Relaxed structures from a DFT study of the aqueous cleavage of the Si-Si bond of SiH2F-SiH3 (a cluster model of silicon) by F⁻ with NH4⁺; 3 further explicit waters, its parts already together

They can include metastable forms and fragments. Learned potentials proposed many of the starting structures.

The reactants' complex (2 F, 15 H, 1 N, 3 O and 2 Si atoms, singlet), relaxed in B3LYP-D4 in a continuum of water:
23
pbc="F F F"
F -1.377 -1.271 3.752
Si -0.338 -1.014 2.47
Si -1.193 0.922 1.456
F 0.35 -1.472 -1.615
N 0.392 1.001 -2.479
O 2.134 1.79 -0.355
O -2.156 -2.129 -1.237
O 1.31 -0.675 0.604
H -0.477 -2.28 1.721
H 0.956 -0.873 3.171
H -0.262 2.064 1.655
H -1.389 0.723 -0.002
H -2.505 1.286 2.056
H 0.777 1.108 -3.422
H 0.331 -0.029 -2.211
H 1.016 1.468 -1.785
H -0.538 1.429 -2.446
H 1.808 2.488 0.233
H 1.899 0.944 0.096
H -1.206 -1.87 -1.371
H -2.569 -1.343 -0.851
H 0.954 -1.048 -0.264
H 2.082 -1.219 0.825

The products' complex (2 F, 15 H, 1 N, 3 O and 2 Si atoms, singlet), relaxed in B3LYP-D4 in a continuum of water:
23
pbc="F F F"
F -2.031 -0.375 -0.645
Si -1.797 -1.645 0.576
Si 2.3 -0.852 0.714
F -1.551 -2.874 1.786
N -0.496 2.1 0.701
O -0.377 -0.054 -2.734
O 0.95 2.104 -1.713
O -0.953 -0.503 1.499
H -3.269 -1.739 0.734
H -1.056 -2.449 -0.428
H 1.541 -1.006 -0.547
H 3.751 -1.005 0.43
H 1.889 -1.894 1.685
H -0.001 2.613 1.438
H 0.08 2.109 -0.176
H -1.393 2.563 0.523
H -0.668 1.111 1.015
H -0.989 -0.223 -1.981
H 0.189 -0.84 -2.774
H 1.891 1.896 -1.604
H 0.553 1.301 -2.138
H -0.63 -0.833 2.349
H 2.066 0.494 1.289

An intermediate (2 F, 15 H, 1 N, 3 O and 2 Si atoms, singlet), relaxed in B3LYP-D4 in a continuum of water:
23
pbc="F F F"
F -0.364 -1.13 -2.468
Si -1.51 -0.824 -1.114
Si -0.28 -2.152 0.394
F -2.687 -0.499 0.235
N 0.206 2.369 0.724
O 2.188 -0.354 -2.245
O 2.382 0.675 0.275
O -1.871 1.148 2.178
H -1.253 0.635 -1.225
H -2.612 -1.418 -1.912
H -1.109 -3.297 0.872
H 0.096 -1.375 1.61
H 0.976 -2.728 -0.164
H -0.542 1.915 1.305
H 1.006 1.704 0.569
H -0.192 2.633 -0.184
H 0.546 3.213 1.196
H 1.263 -0.676 -2.363
H 2.745 -1.136 -2.378
H 2.435 -0.061 0.903
H 2.328 0.254 -0.621
H -2.216 0.509 1.51
H -1.535 0.596 2.901

An intermediate (2 F, 15 H, 1 N, 3 O and 2 Si atoms, singlet), relaxed in B3LYP-D4 in a continuum of water:
23
pbc="F F F"
F -0.684 -1.885 2.577
Si -1.341 -0.796 1.573
Si -2.148 2.333 -0.505
F -2.905 -1.267 1.611
N 1.232 -0.897 -2.05
O 1.131 -0.13 1.469
O 1.04 1.54 -0.663
O 2.091 -2.366 0.201
H -1.35 0.535 2.179
H -0.934 -1.03 0.188
H -3.031 1.124 -0.197
H -3.006 2.901 -1.635
H -2.686 3.235 0.605
H 1.179 0.068 -1.646
H 0.302 -1.182 -2.378
H 1.885 -0.915 -2.84
H 1.555 -1.553 -1.299
H 1.201 0.572 0.772
H 1.478 0.262 2.284
H 1.591 2.323 -0.819
H 0.076 1.872 -0.655
H 1.525 -3.116 0.442
H 1.801 -1.627 0.788

An intermediate (2 F, 15 H, 1 N, 3 O and 2 Si atoms, singlet), relaxed in B3LYP-D4 in a continuum of water:
23
pbc="F F F"
F -2.163 -0.338 -0.649
Si -1.775 0.135 -2.19
Si 2.086 -1.441 -0.627
F -3.267 -0.41 -2.791
N 0.604 0.388 2.344
O -0.078 0.741 -1.535
O -0.103 2.498 0.536
O -0.831 -1.824 1.34
H -2.057 1.55 -2.49
H -0.997 -0.819 -2.999
H 3.227 -2.085 -1.401
H 2.858 -1.094 0.643
H 1.452 -2.733 -0.102
H 0.36 1.201 1.739
H 1.607 0.189 2.256
H 0.057 -0.453 2.033
H -1.347 -1.385 0.638
H 0.65 0.023 -1.281
H -0.082 1.418 -0.806
H 0.388 0.606 3.322
H -0.969 2.907 0.697
H 0.519 3.24 0.463
H -0.139 -2.313 0.858
